Calculated properties

[r2SCAN+rVV10] amorphous SiO2 with 4.1 OH/nm², reaction O-SiCl3* + H2O → O-SiCl2(OH)* + HCl (co-reactant's ligand exchange; following O-H* + SiCl4 → O-SiCl3* + HCl; the grafted Si is bonded to one O of the surface), surface cell area 1.45 nm² (remark: one patch of a glass that a learned potential made): d(Si-O) of the new bond, product = 1.62 angstrom, d(H-O) of the new bond, product = 0.97 angstrom